With HSE06 hybrid DFT, we obtain for a magnesium–carbon defect pair (Mg_Hf–C_O) in monoclinic hafnium dioxide (remark: shallow levels aren't counted) a q_min (most negative stable charge) of -4 e.